Simulation summary

cubic ScZr₃N₄ [Pm-3m] | r2SCAN meta-GGA | e-ph-limited resistivity at 300 K, minimised over current direction: 12.72 μΩ-cm
orthorhombic Nb₃B₃C [Cmcm] | DFT (PBEsol) | e-ph-limited resistivity at 300 K, minimised over current direction: 19.29 μΩ-cm | ratio of the resistivity along the least conductive direction to that along the most conductive: 2.33 | electron-phonon resistivity at 77 K in the Ziman approximation: 2.45 μΩ-cm | phonon-limited (1/ρ)(dρ/dT) at T = 300 K: 0.429 % per K | Drude scattering time τ at 300 K: 12.2 fs | PBEsol plasma energy: 4.06 eV
cubic LiTiPd₆ [Fm-3m] | DFT (PBEsol) | e-ph-limited resistivity at 300 K, minimised over current direction: 19.31 μΩ-cm | ratio of the resistivity along the least conductive direction to that along the most conductive: 1.00 | electron-phonon resistivity at 77 K in the Ziman approximation: 3.38 μΩ-cm | phonon-limited (1/ρ)(dρ/dT) at T = 300 K: 0.355 % per K | Drude scattering time τ at 300 K: 11.1 fs | PBEsol plasma energy: 4.77 eV
Sc5GeSe5 [C2/m] | r2SCAN meta-GGA | e-ph-limited resistivity at 300 K, minimised over current direction: 25.44 μΩ-cm
hexagonal vanadium diboride | DFT (PBEsol) | e-ph-limited resistivity at 300 K, minimised over current direction: 6.16 μΩ-cm | ratio of the resistivity along the least conductive direction to that along the most conductive: 1.33 | electron-phonon resistivity at 77 K in the Ziman approximation: 0.28 μΩ-cm | phonon-limited (1/ρ)(dρ/dT) at T = 300 K: 0.497 % per K | Drude scattering time τ at 300 K: 17.4 fs | PBEsol plasma energy: 6.18 eV
orthorhombic Li₃Pd₄Sn₁₁ [Amm2] | r2SCAN meta-GGA | e-ph-limited resistivity at 300 K, minimised over current direction: 36.09 μΩ-cm
orthorhombic yttrium tritelluride (YTe₃) [Cmcm] | DFT (PBEsol) | e-ph-limited resistivity at 300 K, minimised over current direction: 11.49 μΩ-cm | ratio of the resistivity along the least conductive direction to that along the most conductive: 97.88 | electron-phonon resistivity at 77 K in the Ziman approximation: 3.33 μΩ-cm | phonon-limited (1/ρ)(dρ/dT) at T = 300 K: 0.348 % per K | Drude scattering time τ at 300 K: 8.2 fs | PBEsol plasma energy: 5.87 eV
orthorhombic Sr₃Zn₄ [Immm], spin-orbit: if heavy | r2SCAN meta-GGA | e-ph-limited resistivity at 300 K, minimised over current direction: 32.35 μΩ-cm | ratio of the resistivity along the least conductive direction to that along the most conductive: 1.88 | phonon-limited resistivity at 77 K from the Ziman formula (r2SCAN, including any spin-orbit correction): 9.03 μΩ-cm | temperature coefficient of the phonon-limited resistivity at 300 K (r2SCAN, with any spin-orbit correction): 0.343 % per K | r2SCAN Drude scattering time τ of electrons at 300 K, including any SOC correction: 7.1 fs | plasma frequency ωp (r²SCAN, with any spin-orbit correction): 4.00 eV
Fe2Si3 [P-3m1] | r2SCAN meta-GGA | e-ph-limited resistivity at 300 K, minimised over current direction: 17.76 μΩ-cm
tetragonal SrPd₄As₂ [P4₂/mnm] | r2SCAN meta-GGA | e-ph-limited resistivity at 300 K, minimised over current direction: 24.67 μΩ-cm
tetragonal Zr₂Be₂Zn [P4/mbm], spin-orbit: if heavy | r2SCAN meta-GGA | e-ph-limited resistivity at 300 K, minimised over current direction: 64.11 μΩ-cm | ratio of the resistivity along the least conductive direction to that along the most conductive: 1.62 | phonon-limited resistivity at 77 K from the Ziman formula (r2SCAN, including any spin-orbit correction): 12.58 μΩ-cm | temperature coefficient of the phonon-limited resistivity at 300 K (r2SCAN, with any spin-orbit correction): 0.390 % per K | r2SCAN Drude scattering time τ of electrons at 300 K, including any SOC correction: 17.7 fs | plasma frequency ωp (r²SCAN, with any spin-orbit correction): 1.79 eV
orthorhombic Hf₂B₃ [Cmcm] | DFT (PBEsol) | e-ph-limited resistivity at 300 K, minimised over current direction: 12.10 μΩ-cm | ratio of the resistivity along the least conductive direction to that along the most conductive: 1.79 | electron-phonon resistivity at 77 K in the Ziman approximation: 1.83 μΩ-cm | phonon-limited (1/ρ)(dρ/dT) at T = 300 K: 0.442 % per K | Drude scattering time τ at 300 K: 15.7 fs | PBEsol plasma energy: 4.28 eV
ZrAs [Fm-3m] | DFT (PBEsol) | e-ph-limited resistivity at 300 K, minimised over current direction: 33.61 μΩ-cm | ratio of the resistivity along the least conductive direction to that along the most conductive: 1.00 | electron-phonon resistivity at 77 K in the Ziman approximation: 6.42 μΩ-cm | phonon-limited (1/ρ)(dρ/dT) at T = 300 K: 0.350 % per K | Drude scattering time τ at 300 K: 4.0 fs | PBEsol plasma energy: 6.07 eV
Ti2AlC MAX phase [P63/mmc] | r2SCAN meta-GGA | e-ph-limited resistivity at 300 K, minimised over current direction: 8.37 μΩ-cm
Zr4AlN2 [Cmcm] | DFT (PBEsol) | e-ph-limited resistivity at 300 K, minimised over current direction: 18.39 μΩ-cm | ratio of the resistivity along the least conductive direction to that along the most conductive: 4.56 | electron-phonon resistivity at 77 K in the Ziman approximation: 3.94 μΩ-cm | phonon-limited (1/ρ)(dρ/dT) at T = 300 K: 0.409 % per K | Drude scattering time τ at 300 K: 13.2 fs | PBEsol plasma energy: 3.22 eV
Hf2NiGa3 [R-3m] | DFT (PBEsol) | e-ph-limited resistivity at 300 K, minimised over current direction: 27.05 μΩ-cm | ratio of the resistivity along the least conductive direction to that along the most conductive: 1.49 | electron-phonon resistivity at 77 K in the Ziman approximation: 6.27 μΩ-cm | phonon-limited (1/ρ)(dρ/dT) at T = 300 K: 0.353 % per K | Drude scattering time τ at 300 K: 10.9 fs | PBEsol plasma energy: 3.60 eV
FePd5 [Cmmm] | DFT (PBEsol) | e-ph-limited resistivity at 300 K, minimised over current direction: 4.48 μΩ-cm | average phonon-limited current spin polarization: 75 % | magnitude of the mean phonon-limited current spin polarization: 75 % | maximum current spin polarization in any direction (electron–phonon scattering only): 78 %
tetragonal ScNi₂Si₂ [I4/mmm] | DFT (PBEsol) | e-ph-limited resistivity at 300 K, minimised over current direction: 10.54 μΩ-cm | ratio of the resistivity along the least conductive direction to that along the most conductive: 1.86 | electron-phonon resistivity at 77 K in the Ziman approximation: 1.93 μΩ-cm | phonon-limited (1/ρ)(dρ/dT) at T = 300 K: 0.386 % per K | Drude scattering time τ at 300 K: 12.6 fs | PBEsol plasma energy: 5.06 eV
Ti₂ZnN MAX phase | DFT (PBEsol) | e-ph-limited resistivity at 300 K, minimised over current direction: 27.32 μΩ-cm | ratio of the resistivity along the least conductive direction to that along the most conductive: 1.72 | electron-phonon resistivity at 77 K in the Ziman approximation: 4.46 μΩ-cm | phonon-limited (1/ρ)(dρ/dT) at T = 300 K: 0.392 % per K | Drude scattering time τ at 300 K: 11.4 fs | PBEsol plasma energy: 3.68 eV
FeCo3Ge [R3m] | DFT (PBEsol) | e-ph-limited resistivity at 300 K, minimised over current direction: 7.77 μΩ-cm | average phonon-limited current spin polarization: 90 % | magnitude of the mean phonon-limited current spin polarization: 90 % | maximum current spin polarization in any direction (electron–phonon scattering only): 93 %
monoclinic AgBr₂ [C2/m] | DFT (PBEsol) | e-ph-limited resistivity at 300 K, minimised over current direction: 40.34 μΩ-cm | ratio of the resistivity along the least conductive direction to that along the most conductive: 178.77 | electron-phonon resistivity at 77 K in the Ziman approximation: 17.13 μΩ-cm | phonon-limited (1/ρ)(dρ/dT) at T = 300 K: 0.343 % per K | Drude scattering time τ at 300 K: 5.2 fs | PBEsol plasma energy: 3.43 eV
ErNi4P2 [P42/mnm] | DFT (PBEsol) | e-ph-limited resistivity at 300 K, minimised over current direction: 27.80 μΩ-cm | ratio of the resistivity along the least conductive direction to that along the most conductive: 1.84 | electron-phonon resistivity at 77 K in the Ziman approximation: 4.67 μΩ-cm | phonon-limited (1/ρ)(dρ/dT) at T = 300 K: 0.387 % per K | Drude scattering time τ at 300 K: 17.2 fs | PBEsol plasma energy: 2.66 eV
hexagonal V₄AlSiC₂ [P-6m2] | r2SCAN meta-GGA | e-ph-limited resistivity at 300 K, minimised over current direction: 13.62 μΩ-cm
cubic ScHf₆N₈ [Fm-3m] | DFT (PBEsol) | e-ph-limited resistivity at 300 K, minimised over current direction: 14.24 μΩ-cm | ratio of the resistivity along the least conductive direction to that along the most conductive: 1.00 | electron-phonon resistivity at 77 K in the Ziman approximation: 1.38 μΩ-cm | phonon-limited (1/ρ)(dρ/dT) at T = 300 K: 0.458 % per K | Drude scattering time τ at 300 K: 11.4 fs | PBEsol plasma energy: 5.49 eV